Sc-substituted GaN in the layered hexagonal phase, kept flat, with Sc at 33.3% cation-site occupancy, in-plane lattice fixed to that of wurtzite (0001) at +3% biaxial strain, one Ga32Sc16N48 special quasirandom structure by r²SCAN+rVV10 (remark: not checked against measurements) => energy difference from the wurtzite film, E − E_film(wurtzite) 174.6 meV per formula unit
layered hexagonal (held flat) GaN with B on 16.7% of the cation sites, clamped to the wurtzite phase's (0001) plane at -1% biaxial strain, one quasi-random Ga40B8N48 cell by DFT-LDA (remark: not checked against measurements) => energy difference from the wurtzite film, E − E_film(wurtzite) 461.4 meV per formula unit
Mg-substituted ZnO in the layered hexagonal phase, kept flat, with Mg at 66.7% cation-site occupancy, in-plane lattice fixed to that of wurtzite (0001) at -1% biaxial strain, one Mg32Zn16O48 special quasirandom structure by HSE06 on r²SCAN+rVV10 geometries (remark: not checked against measurements) => energy difference from the wurtzite film, E − E_film(wurtzite) 232.7 meV per formula unit
Gd-substituted AlN in the layered hexagonal phase, kept flat, with Gd at 8.33% cation-site occupancy, in-plane lattice fixed to that of wurtzite (0001) at 0% biaxial strain, one Al44Gd4N48 special quasirandom structure by r²SCAN (remark: not checked against measurements) => energy difference from the wurtzite film, E − E_film(wurtzite) 428.3 meV per formula unit